Simulation summary

With r2SCAN, we obtain for monoclinic AgO a spin polarisation of a current along its best direction of 0.0 %, a largest altermagnetic splitting of 0.00 eV and a mean altermagnetic splitting of 0.000 eV.

Calculations on LiLa2RhO6 (P21/c) with r2SCAN yield a spin polarisation of a current along its best direction of 0.0 %, a largest altermagnetic splitting of 0.00 eV, a mean altermagnetic splitting of 0.000 eV and a lead of the best altermagnetic order over the best other of -29.5 meV per magnetic atom.

Calculations on CuMnO(PO4) (C2/c) with r2SCAN yield a spin polarisation of a current along its best direction of 0.0 %, a largest altermagnetic splitting of 0.00 eV, a mean altermagnetic splitting of 0.000 eV and a lead of the best altermagnetic order over the best other of -0.9 meV per magnetic atom.

Calculations on Ba2La2Cu2Ti2O11 (P4/mmm) with r2SCAN yield a spin polarisation of a current along its best direction of 0.0 %, a largest altermagnetic splitting of 0.00 eV and a mean altermagnetic splitting of 0.000 eV.

Calculations on SrFe3O4 (Pm-3n) with r2SCAN+U yield a spin polarisation of a current along its best direction of 0.0 %, a largest altermagnetic splitting of 0.00 eV, a mean altermagnetic splitting of 0.000 eV and a lead of the best altermagnetic order over the best other of -21.2 meV per magnetic atom.

Calculations on KCuNiO3 (P4122) with r2SCAN yield a spin polarisation of a current along its best direction of 0.0 %, a largest altermagnetic splitting of 0.00 eV, a mean altermagnetic splitting of 0.000 eV and a lead of the best altermagnetic order over the best other of -3.4 meV per magnetic atom.

With r2SCAN+U, we obtain for CaCrF4 (I4/mcm) a spin polarisation of a current along its best direction of 0.0 %, a largest altermagnetic splitting of 0.00 eV, a mean altermagnetic splitting of 0.000 eV and a lead of the best altermagnetic order over the best other of -4.4 meV per magnetic atom.

With r2SCAN+U, we obtain for CsMnO2 (P41212) a spin polarisation of a current along its best direction of 0.0 %, a largest altermagnetic splitting of 0.00 eV, a mean altermagnetic splitting of 0.000 eV and a lead of the best altermagnetic order over the best other of -184.0 meV per magnetic atom.

Calculations on Ba2MoO4 (I4/mmm) with r2SCAN+U yield a spin polarisation of a current along its best direction of 0.0 %, a largest altermagnetic splitting of 0.00 eV, a mean altermagnetic splitting of 0.000 eV and a lead of the best altermagnetic order over the best other of -1.3 meV per magnetic atom.

With r2SCAN+U, we obtain for CrOsO4 (P-421m) a spin polarisation of a current along its best direction of 0.0 %, a largest altermagnetic splitting of 0.00 eV, a mean altermagnetic splitting of 0.000 eV and a lead of the best altermagnetic order over the best other of -18.1 meV per magnetic atom.

With r2SCAN+U, we obtain for LiFeF4 (P21/c) a spin polarisation of a current along its best direction of 0.0 %, a largest altermagnetic splitting of 0.00 eV, a mean altermagnetic splitting of 0.000 eV and a lead of the best altermagnetic order over the best other of -0.5 meV per magnetic atom.

Calculations on orthorhombic perovskite CaVO3 with r2SCAN yield a spin polarisation of a current along its best direction of 0.0 %, a largest altermagnetic splitting of 0.00 eV, a mean altermagnetic splitting of 0.000 eV and a lead of the best altermagnetic order over the best other of -49.9 meV per magnetic atom.

Calculations on K2AgHgCl6 (P21/c) with r2SCAN+rVV10 yield a spin polarisation of a current along its best direction of 0.0 %, a largest altermagnetic splitting of 0.00 eV, a mean altermagnetic splitting of 0.000 eV and a lead of the best altermagnetic order over the best other of -14.1 meV per magnetic atom.

Calculations on TiF3 (C2/c) with r2SCAN+U yield a spin polarisation of a current along its best direction of 0.0 %, a largest altermagnetic splitting of 0.00 eV, a mean altermagnetic splitting of 0.000 eV and a lead of the best altermagnetic order over the best other of -11.3 meV per magnetic atom.

Calculations on CsMn4SbP2 (P4mm) with r2SCAN+rVV10 yield a spin polarisation of a current along its best direction of 75 %, a largest altermagnetic splitting of 0.54 eV, a mean altermagnetic splitting of 0.196 eV and a lead of the best altermagnetic order over the best other of 0.8 meV per magnetic atom.

With r2SCAN+rVV10, we obtain for 2H-BaMnO3 (P63/mmc) a spin polarisation of a current along its best direction of 0.0 %, a largest altermagnetic splitting of 0.00 eV, a mean altermagnetic splitting of 0.000 eV and a lead of the best altermagnetic order over the best other of -1.8 meV per magnetic atom.

Calculations on MnGeO3 (Pmma) with r2SCAN+U yield a spin polarisation of a current along its best direction of 0.0 %, a largest altermagnetic splitting of 0.00 eV and a mean altermagnetic splitting of 0.000 eV.

Calculations on MgMnO3 (R3c) with r2SCAN+U yield a spin polarisation of a current along its best direction of 0.0 %, a largest altermagnetic splitting of 0.00 eV, a mean altermagnetic splitting of 0.000 eV and a lead of the best altermagnetic order over the best other of -32.7 meV per magnetic atom.

With r2SCAN+U, we obtain for Sr2Co2O5 (Pm) a spin polarisation of a current along its best direction of 0.0 %, a largest altermagnetic splitting of 0.00 eV, a mean altermagnetic splitting of 0.000 eV and a lead of the best altermagnetic order over the best other of -9.4 meV per magnetic atom.

Calculations on TiF2 (P42/mnm) with r2SCAN+U yield a spin polarisation of a current along its best direction of 0.0 %, a largest altermagnetic splitting of 0.00 eV, a mean altermagnetic splitting of 0.000 eV and a lead of the best altermagnetic order over the best other of -115.1 meV per magnetic atom.

With r2SCAN, we obtain for ScCo2Sn3 (P-4m2) a spin polarisation of a current along its best direction of 0.0 %, a largest altermagnetic splitting of 0.00 eV and a mean altermagnetic splitting of 0.000 eV.

With r2SCAN+U, we obtain for Na2MnCl6 (P21/c) a spin polarisation of a current along its best direction of 0.0 %, a largest altermagnetic splitting of 0.00 eV, a mean altermagnetic splitting of 0.000 eV and a lead of the best altermagnetic order over the best other of -2.8 meV per magnetic atom.

With r2SCAN+U, we obtain for O'3-NaNiO2 (C2/m) a spin polarisation of a current along its best direction of 0.0 %, a largest altermagnetic splitting of 0.00 eV and a mean altermagnetic splitting of 0.000 eV.

Calculations on Ag2TcF6 (P42/mnm) with r2SCAN yield a spin polarisation of a current along its best direction of 0.0 %, a largest altermagnetic splitting of 0.00 eV, a mean altermagnetic splitting of 0.000 eV and a lead of the best altermagnetic order over the best other of -0.2 meV per magnetic atom.

With r2SCAN, we obtain for Li2NiCrO4 (Imma) a spin polarisation of a current along its best direction of 0.0 %, a largest altermagnetic splitting of 0.00 eV, a mean altermagnetic splitting of 0.000 eV and a lead of the best altermagnetic order over the best other of -18.3 meV per magnetic atom.

With r2SCAN+U, we obtain for Mn3O5(OH) (Pmn21) a spin polarisation of a current along its best direction of 0.0 %, a largest altermagnetic splitting of 0.00 eV, a mean altermagnetic splitting of 0.000 eV and a lead of the best altermagnetic order over the best other of -83.5 meV per magnetic atom.

Calculations on KMnP (P4/nmm) with r2SCAN+rVV10 yield a spin polarisation of a current along its best direction of 0.0 %, a largest altermagnetic splitting of 0.00 eV and a mean altermagnetic splitting of 0.000 eV.

Calculations on NiMnO(AsO4) (C2/c) with r2SCAN+U yield a spin polarisation of a current along its best direction of 0.0 %, a largest altermagnetic splitting of 0.00 eV, a mean altermagnetic splitting of 0.000 eV and a lead of the best altermagnetic order over the best other of -15.6 meV per magnetic atom.

With r2SCAN+rVV10, we obtain for K2TaTcN4 (P21) a spin polarisation of a current along its best direction of 0.0 %, a largest altermagnetic splitting of 0.00 eV, a mean altermagnetic splitting of 0.000 eV and a lead of the best altermagnetic order over the best other of -1.7 meV per magnetic atom.

With r2SCAN+U, we obtain for MnScO3 (Pnma) a spin polarisation of a current along its best direction of 0.0 %, a largest altermagnetic splitting of 0.00 eV, a mean altermagnetic splitting of 0.000 eV and a lead of the best altermagnetic order over the best other of -2.7 meV per magnetic atom.

With r2SCAN, we obtain for NiAs-type FeN a spin polarisation of a current along its best direction of 0.0 %, a largest altermagnetic splitting of 1.11 eV, a mean altermagnetic splitting of 0.224 eV and a lead of the best altermagnetic order over the best other of 18.1 meV per magnetic atom.

Calculations on K4ScCr2F12 (Cm) with r2SCAN+U yield a spin polarisation of a current along its best direction of 0.0 %, a largest altermagnetic splitting of 0.00 eV and a mean altermagnetic splitting of 0.000 eV.